Computed values

[SevenNet-l3i5 (machine-learned potential)] BaHF (barium hydride fluoride) in F-43m, #216: lowest optical phonon at the zone centre (negative if imaginary) = 178.6 cm⁻¹
[r²SCAN] Zr3MoN4 in Cmmm, at 3 GPa: density of states within about 0.2 eV of the Fermi level = 0.264 states/eV per atom
[rev-vdW-DF2] Mo3SnTe8 in P-6m2: energy of formation = -0.16 eV per atom
[revPBE] CoFe3 in Pm-3m, #221, fixed Fe3Pt cell: calculated band gap = 0.00 eV
[MACE-MPA-0 (machine-learned potential)] Pb2GeSSe2 in Immm, #71: energy of formation = -0.42 eV per atom
[PBE] Zr2GeSiO8 in Cmm2: mean electron mass = 0.84 electron masses
[rev-vdW-DF2] AlGa3B2N6 in P3m1, #156: density of states within about 0.4 eV of the Fermi level = 0.065 states/eV per atom
[r²SCAN] tetragonal strontium magnesium tungstate, uniaxial [001] strain of +1%: mean electron mass = 1.23 electron masses
[PBEsol] KH2PO3Te in Cm, #8 (remark: doubtful): hole mass (harmonic mean over directions) = 1.626 m_e
[LAK] GaInAl2O6 in R3, #146: mean electron mass = 0.32 electron masses
[PBEsol] GeSi2 in C2/m, +3.6% uniaxial strain along [100]: lowest optical phonon at the zone centre (negative if imaginary) = 99.38 cm⁻¹
[r²SCAN] TiAlPbLaO6 in P4/nmm, #129: energy of formation = -3.10 eV per atom
[SevenNet-l3i5 (machine-learned potential)] Co5Ir in Amm2, #38, biaxially strained by -1% in the (100) plane: energy relative to the unstrained cell = 3.051 meV/atom, mean in-plane stress, positive in tension = -4.310 GPa
[LDA] TiPbO2S in P4/mmm, #123: energy of formation = -2.01 eV per atom
[PET-OMat-S (machine-learned potential)] SnSi6C7 in I-4m2, #119: energy of formation = -0.06 eV per atom
[MACE-MPA-0 (machine-learned potential)] Co8Ta3Nb in P3m1, #156 (remark: without LO-TO splitting): top optical phonon = 311 cm⁻¹